Computed values

Q: What does r2SCAN+rVV10 give for the reaction Br* + H* → HBr(g) (recombinative desorption) at the two atoms of one dimer (Ge-Br and Ge-H) on otherwise hydrogen-terminated Si(001) 2x1 surface (surface supercell of 2.36 nm²)?
A: The zero-point vibrational contribution to the energy of reaction to the separated products is -0.07 eV.

Task: estimate the detailed balance with unit sticking on r2SCAN+rVV10//rev-vdW-DF2 result for SiBrCl3 surface species on a Mo5Si3(110) slab with silicon termination (remark: the same calculation in rev-vdW-DF2 missed its lab check on binding energies).
Answer: log10 of the rate constant for desorption in s⁻¹ at 200 °C 12.2, log10 of the rate constant for desorption in s⁻¹ at 300 °C 12.8 and log10 of the rate constant for desorption in s⁻¹ at 400 °C 13.3

Q: What does LDA give for w-AlN with 6.25% O on the anion sublattice and 2.08% compensating vacancies on the cation sublattice ((0001) film, biaxial misfit strain +2%, Al47N45O3 computational cell) (remark: the same calculation in r2SCAN+rVV10 missed its lab check)?
A: The ε_∞ perpendicular to c is 4.39 and the optical dielectric constant along the c-axis is 4.56.

Task: estimate the one-shot HSE06 on r2SCAN+rVV10 orbitals and geometries result for a free-standing (101) slab of polar orthorhombic (Pca21) HfO2 with 8 cation layers (bulk P along [001], NH3 surface density of 1 per 36 Å² on each of the two faces) (remark: not checked against measurements; it may have no barrier to the lower form; sensitive to the arrangement of H; only metastable; the k-mesh can miss a band edge).
Answer: ionization energy (IE) of the surface toward which the polarization points 4.28 eV, IP (P⁻ surface) 6.52 eV, EA (positive polar face) 0.97 eV, E_vac − E_CBM at the negative polar face 3.21 eV and computed band gap (counting any surface states) 3.31 eV

Task: estimate the scalar-relativistic ωB97M-V result for a free pair of neutral mercury and thallium atoms (lowest electronic state found, head-on collision, vs. center-of-mass energy) (remark: not checked against measurements).
Answer: r_min(E = 300 eV) 1.070 Å, r_min(E = 1000 eV) 0.809 Å and r_min(E = 3000 eV) 0.605 Å

Task: estimate the ωB97X-D3(BJ) result for gaseous GeHFCl2⁻ (doublet, anion of: dichlorofluorogermane).
Answer: r(Ge-H) 1.560 Å, r(Ge-F) 1.775 Å, center–ligand internuclear distance R(Ge–Cl) 2.376 Å, angle Cl-Ge-Cl 159 °, angle Cl-Ge-F 96 ° and angle Cl-Ge-H 97 °

Task: estimate the HSE06 result for F interstitial in low-density amorphous InGaZnO4 (5.53 g/cm³) (site where it relaxes to a fluoride ion in charge state -1, F coordinated to two Zn atoms at 1.95 and 2.08 Å, E_F at the CBM, relative to ½F2) (remark: a learned potential made the glass; not checked against measurements; one site in one model).
Answer: ΔE_f (charge -1) -3.16 eV

Task: estimate the LAK on r2SCAN geometries result for an O atom (of a hydroxyl; neighbours Ga at 1.89 Å (which has 4 O), Ga at 1.89 Å (4 O); H at 1.048 Å; 1.05 Å from the defect) at interstitial H (charge +1; as a hydroxyl; nearest metals Ga at 2.2 Å, Ga at 2.3 Å, Ga at 2.6 Å, Ga at 2.8 Å and Ga at 3.4 Å) in amorphous gallium zinc oxide with an atomic Ga:Zn ratio of 2:1 (remark: such values missed their lab check; a learned potential made the glass).
Answer: ¹⁷O C_Q 6.13 MHz and asymmetry parameter η of the electric field gradient tensor 0.14

Q: What does rev-vdW-DF2 give for the band of the Si-H stretch of SiH bonded to Si (one mode per cell) at the reacting site after the step SiH2CH3* → SiH* + CH4(g) (at two bonded surface atoms (Si-SiH2CH3 and Si-H)) on otherwise H-covered Si(110) (1.3 nm² cell) (remark: the product may have lower forms)?
A: The average interatomic distance in the bonds that stretch is 1.539 Å.

Task: estimate the r2SCAN result for a vacancy on the ruthenium sublattice in RuSi in Pm-3m (remark: not checked against measurements).
Answer: migration volume ΔV_m 8.0 Å3, Vineyard attempt frequency 1100 THz and absolute value of the saddle-point imaginary phonon frequency 5.9 THz

Task: estimate the r2SCAN+rVV10 result for zinc blende Ga0.75Sc0.25N with Gd on 4.17% of the cation sites (stress-free, one quasi-random Ga34Sc12Gd2N48 cell) (remark: not checked against measurements).
Answer: cell length a 4.617 Å

Task: estimate the r2SCAN result for a Ga atom (bonded to 4 O; 3.27 Å from the defect) at an O vacancy (charge 0; the missing O was bonded to 1 In and 2 Zn; nearest metals Zn at 1.6 Å, Zn at 1.7 Å, In at 1.9 Å, Zn at 3.0 Å and Zn at 3.0 Å) in amorphous In-Ga-Zn oxide (In:Ga:Zn = 1:3:6) (remark: not checked against measurements; a learned potential made the glass; with the core hole its sign may differ).
Answer: initial-state contribution to the Ga 1s binding energy shift from the average over Ga atoms in the defect-free film -0.11 eV and initial-state ΔBE(Ga 1s) vs. the same atom without the defect 0.16 eV

Task: estimate the HSE06 on r2SCAN geometries result for an In atom (bonded to 5 O; 3.75 Å from the defect) at an O vacancy holding one H (charge -1; as H on metal; the missing O was bonded to 1 In, 2 Ga and 1 Zn; nearest metals Ga at 1.3 Å, In at 1.7 Å, Zn at 2.7 Å, Ga at 3.1 Å and Zn at 3.3 Å) in amorphous InGaZnO_x (In/Ga/Zn molar ratio 2/1/3) (remark: such values missed their lab check, which had only other elements; a learned potential made the glass; metals trap two of the electrons, and in HSE06 such forms are almost never as stable as charge +1).
Answer: ¹¹⁵In nuclear quadrupole coupling constant (C_Q) -177 MHz

Q: What does PBE0-D3(BJ) give for the gas-phase reaction IrCl(CO)2 + SiH4 → IrH(CO)2 + SiH3Cl (remark: not checked against measurements)?
A: The molar enthalpy of reaction, Δ_rH_m, at 298 K is 32.3 kJ/mol and the entropy of reaction at 298 K and 1 bar is 23 J/(mol K).

Task: estimate the r2SCAN result for gallium-site hafnium in AsGa (charge +1, atom: As with 3 Ga at 2.48 Å and 1 Hf at 2.57 Å, 2.6 Å from the defect).
Answer: As Bader charge q (ground state) -0.92 e and shift in the QTAIM atomic charge of As from its value in the defect-free crystal -0.25 e

Q: What does RPBE//r2SCAN+rVV10 give for a neutral Sn atom on Si's site in clean Si(001)-2×1, with its top layer of P (2.36 nm² cell) (remark: r2SCAN+rVV10 missed its lab check)?
A: The segregation energy from the ninth atomic layer to the second atomic layer (negative if favourable) is -0.57 eV, the segregation energy from the ninth atomic layer to the third atomic layer (between the dimer rows) (negative if favourable) is -0.48 eV, the segregation energy from the ninth atomic layer to the fourth atomic layer (between the dimer rows) (negative if favourable) is -0.33 eV, the segregation energy from the ninth atomic layer to the fourth atomic layer (under a dimer row) (negative if favourable) is 0.26 eV and the segregation energy from the ninth atomic layer to the sixth atomic layer (negative if favourable) is -0.02 eV.

Q: What does r2SCAN give for an O atom (bonded to 1 In and 3 Zn; 3.10 Å from the defect) at an O vacancy holding one H (charge +1; as H on metal; the missing O was bonded to 1 In and 3 Zn; nearest metals Zn at 1.9 Å, In at 1.9 Å, Zn at 2.1 Å, Zn at 2.6 Å and Zn at 3.3 Å) in amorphous In-Zn oxide (In:Zn = 1:1) (remark: such values missed their lab check; a learned potential made the glass)?
A: The ¹⁷O C_Q is -1.36 MHz and the asymmetry parameter η of the electric field gradient tensor is 0.22.

Task: estimate the CCSD(T)//ωB97X-D3(BJ) result for the gas-phase dissociative ionization e⁻ + SiH2(NEt2) → SiH2⁺ + NEt2 + 2 e⁻ (remark: not checked against measurements).
Answer: thermochemical threshold at 0 K 12.04 eV

Task: estimate the r2SCAN+rVV10//rev-vdW-DF2 result for the reaction NH3* → NH2* + H* on Rh(111) precovered with 7.0 Cl per nm² (1.01 nm² cell) (remark: not checked against measurements; the slab's lower magnetic state isn't used).
Answer: reaction energy at infinite separation of the adsorbed species 0.99 eV

Task: estimate the RPBE on r2SCAN geometries result for substitutional Sn on the Ta site in amorphous TaN (unweighted average over sites) (remark: not checked against measurements; a learned potential made the glass; some hops differ from the host atom's; only 1 site gave a value; sites were chosen for an easy hop of the host's atom).
Answer: E_bind to an adjacent Ta vacancy (> 0 for attraction) 1.97 eV and activation energy of the vacancy hop relative to that of Ta itself (difference in barriers minus vacancy binding) -1.78 eV

Q: What does ωB97M-V//ωB97X-D3(BJ) give for the gas-phase dissociation SeCl(SMe)⁻ → Se(SMe) + Cl⁻ (remark: not checked against measurements)?
A: The dissociation energy at 0 K is 0.46 eV.

Q: What does harmonic transition-state theory on r2SCAN+rVV10//rev-vdW-DF2 give for the reaction Al(N(CH3)2)2(Cp)* → Al(N(CH3)2)2* + (Cp)* on Al-terminated Al3Ta(110) (remark: the same calculation in rev-vdW-DF2 missed its lab check on barriers; the barrier may be too low, as DFT didn't follow the whole path)?
A: The log10 of the forward rate constant in s⁻¹ at 200 °C is 0.4, the log10 of the forward rate constant in s⁻¹ at 300 °C is 2.6, the log10 of the forward rate constant in s⁻¹ at 400 °C is 4.2, the log10 of the reverse rate coefficient in s⁻¹ per surface site at 300 °C, for unit coverages of the reacting species is 2.3 and the log10 of the probability of reaction per surface impingement from the gas at 300 °C is 0.0.

Task: estimate the r2SCAN+rVV10 result for an unsupported (110) nanosheet of 10 cation layers taken from cubic rock-salt MgO (Fm-3m) (7 adsorbed H2O per face in a 2×2 cell (50 Å²)) (remark: not checked against measurements).
Answer: interlayer relaxation between cation layers 1 and 2 relative to the bulk (numbered from the surface, averaged over both faces) 3.7 %, interlayer relaxation between cation layers 2 and 3 relative to the bulk (numbered from the surface, averaged over both faces) -1.4 %, interlayer relaxation between cation layers 3 and 4 relative to the bulk (numbered from the surface, averaged over both faces) 0.5 %, interlayer relaxation between cation layers 4 and 5 relative to the bulk (numbered from the surface, averaged over both faces) -0.2 % and interlayer relaxation between cation layers 5 and 6 relative to the bulk (numbered from the surface, averaged over both faces) 0.1 %

Task: estimate the ωB97M-V/SMD//B3LYP-D4 result for the silicon nitride wet-etch step in which aqueous H3O⁺ breaks the Si-N bond of the model cluster Si(OH)3-NH2 by acid hydrolysis (2 extra explicit H2O, [etchant] = 1 M, associative pathway) (remark: this method missed its lab check; the change with temperature is unreliable; ωB97M-V's Si-N barriers are far below those from measured etch rates).
Answer: effective activation Gibbs energy at 80 °C (maximum rise above the lowest preceding minimum, reactants included) 32.0 kJ/mol, log10 k (Eyring, per bond, k in s⁻¹, 80 °C, 1 M etchant) 8.1, effective activation Gibbs energy at 160 °C (maximum rise above the lowest preceding minimum, reactants included) 31.8 kJ/mol and log10 k (Eyring, per bond, k in s⁻¹, 160 °C, 1 M etchant) 9.1